Within SevenNet-0 (machine-learned potential), SrHfO3 (Imma) is found to have a heat of formation of -3.4 eV atom⁻¹. Experimentally, SrHfO3 (monoclinic) has a formation enthalpy of -1783.6 kJ/mol (298 K).